DFT results

Ni₃Ru₃Fe₂ (Pmmm) (+2.4% uniaxial strain along [010], other dimensions held) was studied in r²SCAN, where its theoretical band gap equals 0.00 eV.
Within HSE, ScAl5N6 (C2/m) (-1% uniaxial strain along [010]) is found to have a theoretical band gap of 3.96 eV.
Within GGA-PBEsol, CrTiC₂ (R-3m) (-0.8% biaxial strain in the (11-20) plane) is found to have a theoretical band gap of 0.00 eV.
Within DFT-LDA, TiSiO₄ (titanium orthosilicate) (C2) (+0.5% biaxial strain in the (001) plane) is found to have a theoretical band gap of 3.69 eV.
Li₅PS₄Cl₂ (Amm2) (-0.75% uniaxial strain along [010]) was studied in DFT-LDA, where its theoretical band gap equals 2.51 eV.
Within PBE0, ordered Sc₀.₅Al₀.₅N (P3m1) is found to have a theoretical band gap of 5.09 eV.
Sr2TiSnO6 (Fm-3m) was studied in GGA-PBE, where its theoretical band gap equals 3.11 eV.
Within rSCAN, InScYN₃ (P3m1) is found to have a theoretical band gap of 1.59 eV.